{"formula": "Σ3 (112)[1-10] symmetric tilt grain boundary of CsCl-structured RuAl with substitutional Ag on Ru sites", "case": "2.29 solute atoms per nm²", "xc": "DFT (r2SCAN)", "remark": "the solute's site lies off the boundary plane", "shortest Ag-Al distance [Å]": 2.66, "shortest Ag-Ru distance [Å]": 2.97, "Bader charge of the Ag solute [e]": -0.99, "expansion normal to the boundary, relative to the clean one [Å]": 0.06}
{"formula": "substitutional Ag on the Al site at the Σ5(310)[001] symmetric tilt grain boundary of CsCl-type NiAl", "case": "3.86 solute atoms per nm²", "xc": "DFT (r2SCAN)", "remark": "the solute changed the boundary's structure", "shortest Ag-Al distance [Å]": 2.44, "shortest Ag-Ni distance [Å]": 2.63, "shortest Ag-Ag distance [Å]": 2.86, "Bader charge of the Ag solute [e]": -0.54, "expansion normal to the boundary, relative to the clean one [Å]": 0.06}